According to r2SCAN meta-GGA, Sc2ThN3 [P-3m1] has a volumetric mass density of 7.57 g/cm3, a formation energy ΔEcp relative to the most competing phases of 147 meV per atom, an atomisation energy per atom of 6.61 eV/atom and a density of states at the Fermi level of 0.24 per eV per atom. At the r2SCAN+rVV10 level, lithium indium tin oxide (LiInSnO4) [P4_122] shows a mean atomic volume of 12 A^3/atom. At the HSE06 hybrid DFT level, MnCN2 [R-3m] shows a calculated smallest valence-to-conduction band separation at the same k-point of 3.78 eV. According to r2SCAN meta-GGA, the (101) surface of ZrRhCu intermetallic [Pnma] has a surface formation energy of 1.8 J m-2. At the r2SCAN meta-GGA level, KV4O8 [I4/m] shows a volumetric mass density of 4.28 g/cm3, a formation energy ΔEcp relative to the most competing phases of 12 meV per atom, an atomisation energy per atom of 5.87 eV/atom and a density of states at the Fermi level of 0.36 per eV per atom. At the HSE06+D3 level, SF48Se7 [R-3] shows a mean atomic volume of 15 A^3/atom. According to r2SCAN meta-GGA, EuY intermetallic [P-3m1] has a weighted surface energy of the Wulff shape of 0.729 J m-2, a surface area fraction of the dominant form on the equilibrium crystal shape of 23 %, a degree of flatness of the equilibrium particle shape of 1.18, a crystal elongation from the Wulff construction of 1, a Wulff shape sphericity Ψ of 0.95 and a nanoparticle formation energy (size 5 nm) of 0.231 eV/atom. According to r2SCAN meta-GGA, Zr4MgO4N [I4/m] (spin polarisation off) has a mean atomic volume of 12 A^3/atom. According to r2SCAN meta-GGA, kappa-Co3AlC [Pm-3m] has a net spin moment of 0.6 μ_B/atom. At the HSE06 hybrid DFT level, calcium bismuth scandium oxide (Ca2BiScO6) [P2_1/c] shows a calculated Eg of 3.8 eV. According to r2SCAN meta-GGA, the (411) surface of Ba3Cu4Sb4 [Immm] has a surface formation energy of 0.5 J m-2. At the r2SCAN meta-GGA level, the (20-21) surface of ScPdGe [P-62m] shows a surface formation energy of 1.4 J m-2. At the r2SCAN meta-GGA level, Ta4SiC2 [P63/mmc] shows a bulk modulus B of 254 GPa. According to r2SCAN+rVV10, the (01-1) surface of BiCeSrBaO6 [P-1] (remark: perhaps lowered by a distortion) has a surface formation energy of 0.8 J m-2. According to r2SCAN meta-GGA, the (111) surface of cubic ZrN has a work function φ of 3.9 eV. As measured, ZrN (Fm-3m) has a work function of 3.9 eV. According to r2SCAN with the RPA's correction, Ti5Fe3 intermetallic [Im-3m] has a RPA-corrected average energy of a set of vacancies of 1.64 eV. According to HSE06 hybrid DFT, strontium hafnium oxide (Sr2Hf7O16) [R-3] has a calculated smallest valence-to-conduction band separation at the same k-point of 6.35 eV. At the HSE06 hybrid DFT level, ordered Sr0.5Ca0.5AlSiN3 [P1] shows a calculated smallest valence-to-conduction band separation at the same k-point of 4.63 eV and a calculated Eg (with SOC) of 4.63 eV. According to r2SCAN meta-GGA, a boron interstitial in Zn2SiO4 phase IV has a lattice volume expansion due to a single boron interstitial of 15.9 Å^3 and a change in the cell's net magnetic moment due to a single boron interstitial of 0.00 μ_B. At the r2SCAN+rVV10 level, the (201) surface of SrCd3O4 [Cmmm] shows a depth of the conduction band minimum below the vacuum level in semilocal DFT of 3.88 eV and a semilocal ionisation potential IP = E_vac − EV of 4.54 eV. According to r2SCAN meta-GGA, terbium platinum germanide (Tb2Pt9Ge3) [C2/c] has a volumetric mass density of 16.19 g/cm3, a formation energy ΔEcp relative to the most competing phases of 12 meV per atom and a density of states at the Fermi level of 0.35 per eV per atom. According to r2SCAN meta-GGA, gallium telluride (Ga7Te10) [R32] has a modulus of rigidity of 16 GPa and an elastic modulus of 37 GPa. According to RPBE, the (001) surface of calcium dysprosium manganese silicide (CaDy3Mn4Si4) [P4mm] has an O adsorption energy (RPBE) of -1.56 eV, a N adsorption energy (RPBE) of -1.21 eV and a RPBE adsorption energy of N relative to that of O of 0.351 eV. According to r2SCAN meta-GGA, Sr3Al3Si2 [Cmcm] has a bulk modulus B of 48 GPa.